First-principles data

HgPbMg2Se4 (space group P3m1), 1 + 1 superlattice by MS2 → hole mass (harmonic mean over directions) 0.304 m_e
Mg6SSe5 (space group Cm, #8) by PBEsol → hole mass (harmonic mean over directions) 0.616 m_e
GaSbSe3 (space group Cc, #9) by RPBE → hole mass (harmonic mean over directions) 1.226 m_e
Sc2InGaAl2N6 (space group P4mm), 1 + 1 superlattice by PBEsol → hole mass (harmonic mean over directions) 0.540 m_e
H2CaCdO2Cl2 (space group P3m1, #156), periodic 1/1 multilayer by r²SCAN (remark: doubtful) → hole mass (harmonic mean over directions) 1.909 m_e
tin carbide (SnC) (space group P63mc, #186) by PBE → hole mass (harmonic mean over directions) 0.186 m_e
AlGaN2 (space group P3m1, #156), periodic 1/1 multilayer by GLLB-SC → hole mass (harmonic mean over directions) 0.761 m_e
low-cristobalite AlPO4 (space group C2221) by PBE → hole mass (harmonic mean over directions) 2.622 m_e